Calculated properties

| compound | space group | functional | elastic shear modulus [GPa] | Young's modulus E [GPa] | Poisson ratio (ν) | ρ [g/cm3] | incompressibility K [GPa] | universal anisotropy factor A$_{U}$ |
|---|---|---|---|---|---|---|---|---|
| Ba$_{3}$Fe$_{2}$NbO$_{9}$ | P$\bar{3}$m1 | r2SCAN+U | 84.6 | 215 | 0.27 | 6.44 | 158 | 0.61 |
| Y$_{3}$Mg$_{3}$Zn$_{8}$ | Immm | r²SCAN | 35.3 | 90.3 | 0.28 | 5.35 | 67.9 | 2.5 |
| CH$_{7}$ClCuN$_{2}$O$_{6}$ | Pnma | r2SCAN+rVV10 | 10.5 | 27.1 | 0.29 | 2.35 | 21.6 | 0.48 |
| Ba$_{3}$HfSn$_{2}$O$_{9}$ | P$\bar{3}$m1 | r²SCAN | 103 | 256 | 0.24 | 7.55 | 163 | 0.00 |
| CaY6Se8 | Fm-3m | r2SCAN+rVV10 | 44.7 | 112 | 0.25 | 5.32 | 74.1 | 1.3 |
| CaMgZn | P-62m | r²SCAN | 17.8 | 46.1 | 0.30 | 2.94 | 38.1 | 2.5 |
| Ca$_{3}$Cu$_{2}$Ga$_{4}$ | C2/m | r²SCAN | 34.8 | 85.5 | 0.23 | 4.76 | 46.6 | 1.2 |
| SrMgH$_{4}$ | Cmc2$_{1}$ | r²SCAN | 28.9 | 70.0 | 0.21 | 2.59 | 39.1 | 0.80 |